Simulation summary

Crystal  Symmetry  Method  max. Γ phonon freq. (computed cell) [cm-1]
In4NP2As  Pm, #6  MACE-MPA-0 (machine-learned potential)  459.8
YInSc2Te2 (yttrium indium scandium telluride)  P4mm, #99  PET-OMAD-S (machine-learned potential)  269.2
β-tin Ge  I41/amd  GFN1-xTB (tight binding)  106.8
AgNCS  P21/m  rVV10  2032